Computed values

ZnAl2Se4 (space group P-42c), element: Al
functional: PBEsol
remark: with PBEsol standing in
mean shielding of ²⁷Al: 447 ppm